Benchmark for LaNbO3 (Pm-3m)

### Lattice constant a
| source | value | notes |
|---|---|---|
| r2SCAN | 4.05 Å | calculated |
| experiment | 4.02 Å | cubic, powder, slight oxygen excess, Debye-Scherrer X-ray diffraction |